| Compound | Space group | System | Functional | Result |
|---|---|---|---|---|
| ZnGaAlTe4 | No. 82 | calculated at 300 K | r²SCAN+rVV10 | median mean free path of heat-carrying phonons 92 nm; median vg of heat-carrying phonons 1.8 km s⁻¹; median relaxation time τ of the heat carriers 47 ps |
| C15 TiCr2 | - | - | r2SCAN | (1/ρ)(dρ/dT) at 300 K 0.41 % per K; ρ(77 K) 1.1 μΩ cm; lowest 8 nm nanowire resistivity among the three axes at 300 K 31 μΩ cm; current-weighted MFP at 300 K 11 nm; Drude relaxation time at 300 K 20 fs; electronic contribution to the thermal conductivity at 300 K (Wiedemann–Franz law) 52 W m-1 K-1 |